single Co atom on suspended single-layer 1T-ZrS<sub>2</sub> with one V_S in the top face | HSE06+rVV10 on r2SCAN+rVV10 geometries (remark: not checked against measurements; assumes that the spin changes freely) | through-sheet diffusion barrier from above, starting at the landing site: 1.51 eV | penetration barrier from below, relative to the landing site: 1.79 eV